DFT results

Compound, System, Method, Remark, Result
bare α-Al2O3(0001), "ligand transfer O* + PCl3 → O-PCl2* + Cl*, which hands Cl to a top Al atom (originally bonded to 3 O), 1.37 nm² cell", r2SCAN+rVV10, not checked against measurements, minimum ΔE_rxn over the sites sampled (separated reactants → product) -1.99 eV
bare β-Ga2O3(010), "Si atom (in SiH3; bonded to 3 H, and to O of the surface) of reacted SiH4 (split into SiH3 (on O) and H (on Ga)), coverage 0.73 per nm²", r2SCAN on r2SCAN+rVV10 geometries, "the surface is metastable, as it has a lower form; other products may be lower", "ground-state Bader charge of Si 2.76 e; QTAIM charge of Si in the presence of the core hole, including the hole's charge 2.16 e; Bader electron gain ΔN of the adsorbate in response to core ionization (overestimates the transferred charge) 0.34"